Simulation summary

Within r2SCAN, the Ca-Mg compound Ca13Mg2 in P-1 is found to have a number of interstitial electrons per formula unit of 0.79.
the Mg-Zr-Sn compound Mg6ZrSn in Amm2 was studied in r2SCAN, where its number of interstitial electrons per formula unit equals 0.65.
Within r2SCAN, Ca6Ni2Bi in Immm is found to have a number of interstitial electrons per formula unit of 1.05.
Y3Sb in P42/n was studied in r2SCAN+rVV10, where its number of interstitial electrons per formula unit equals 0.03.